{"formula": "Ru solute atom at the Σ3 (112) symmetric tilt grain boundary about [1-10] in fcc Ir", "case": "one impurity atom per 0.72 nm²", "xc": "DFT (r2SCAN)", "remark": "this method missed its lab check", "ΔE_seg for the most stable segregation site, bulk Ir substitutional reference (negative = attractive) [eV]": 0.02}
{"formula": "zirconium at the coincidence-lattice interface of iridium (111) with the tantalum-terminated (0001) face of WC-type TaN", "case": "one solute per 1.02 nm² of interface, lattice-matched at 16:13 surface cells with a 13.9° twist, mismatch strain of 2.7% and 2.7% taken up by TaN", "xc": "RPBE", "remark": "not checked against measurements; an idealized interface, with no sites tried inside the TaN", "ΔE_seg for the most stable segregation site, bulk Ir substitutional reference (negative = attractive) [eV]": 0.00}